First-principles data

1. Hf4MnFe3 intermetallic [No. 123]: DFT-r2SCAN heat of formation -0.09 eV atom⁻¹
2. AuSn4Sb2 (gold tin antimonide) [No. 12]: DFT-r2SCAN heat of formation 0.05 eV atom⁻¹
3. Hf2TaAg [Ama2]: DFT-r2SCAN heat of formation 0.12 eV atom⁻¹
4. Y2Cu4Al3Ga [Amm2]: PET-OMAD-S (machine-learned potential) heat of formation -0.40 eV atom⁻¹
5. AsPRh [No. 4]: DFT-PBEsol heat of formation -0.64 eV atom⁻¹
6. Hf2Ti2Cr3N7 [R3m]: r2SCAN+rVV10 (remark: doubtful: it includes the strain energy of another functional's geometry) heat of formation -1.49 eV atom⁻¹
7. Ca3MnGa3Ge2 [P-62m]: DFT-HSE06 (remark: doubtful: it includes the strain energy of another functional's geometry) heat of formation -0.45 eV atom⁻¹
8. durangite (AlAsFNaO4): DFT-HSE06 heat of formation -2.35 eV atom⁻¹
9. Al3Cu3Nb2Ni3Ti [No. 44]: DFT-HSE06 heat of formation -0.38 eV atom⁻¹
10. Nb5WPtAl intermetallic [No. 25]: PET-OMat-S (machine-learned potential) heat of formation -0.27 eV atom⁻¹
11. BaSrY2O5 [Cm]: DFT-PBEsol heat of formation -3.21 eV atom⁻¹
12. B6Ge2Ir6Sn [No. 69]: DFT-r2SCAN heat of formation -0.09 eV atom⁻¹
13. RbAlS2 (rubidium aluminum sulfide) [No. 5]: AM05 (remark: doubtful: it includes the strain energy of another functional's geometry) heat of formation -1.23 eV atom⁻¹
14. TiNiZnIn intermetallic [No. 216]: DFT-HSE06 (remark: doubtful: it includes the strain energy of another functional's geometry) heat of formation -0.22 eV atom⁻¹
15. Zn3GeTe2F6 [C2]: SevenNet-0 (machine-learned potential) heat of formation -1.68 eV atom⁻¹
16. Ca2GeN2Rh2Si [No. 11]: PET-OMAD-S (machine-learned potential) heat of formation -0.97 eV atom⁻¹